Computed values

crystal & symmetry & system & measured & theory & remark & result \\
\hline
Al3AsSb2 & P3m1 & neutral Al-on-Sb antisite (site 1 of 4), 48-atom cell & - & PBE & - & average outward displacement of the defect's nearest neighbors -0.067 Å; largest displacement magnitude among host-lattice atoms 0.105 Å \\
SnF2 (tin(II) fluoride) & #92 & (0 0 1) facet, d_slab = 10.6 Å & - & HSE03 & - & E_vac − E_VBM 6.21 eV \\
SiC (silicon carbide) & #194 & (10-10) facet, d_slab = 12.4 Å & SiC (phase not stated): work function = 4.4 eV & r2SCAN & - & workfunction 6.11 eV \\
Fe2AlB2 & Cmmm & (100) surface, 8.7 Å film & - & PBEsol & - & workfunction 4.95 eV \\
scandium thallium selenide (ScTlSe2) & #166 & (11-20) facet, d_slab = 3.9 Å & - & PBEsol & - & ⟨dNN⟩ 2.698 Å; slab thickness between the outermost nuclei 2.195 Å; min. internuclear distance 2.556 Å \\
ordered AlSb0.75As0.25 & #215 & - & - & PBEsol & - & polycrystalline shear modulus in the Voigt-Reuss-Hill approximation 30.86 GPa; polycrystalline Young's modulus (Hill) 78.55 GPa; c11 86.16 GPa; c12 43.29 GPa; c44 39.41 GPa; empirical-model Hv 4.660 GPa \\
AgCl (silver(I) chloride) & - & (001)-cut slab, ca. 11 Å thick, outermost silver exchanged for copper & - & PBE+D3 & - & theoretical energy band gap 0.22 eV \\
ordered ZnTe0.75Se0.25 & #215 & - & - & PBEsol & doubtful & average high-frequency dielectric constant 8.930; directionally averaged long-wavelength refractive index 2.988 \\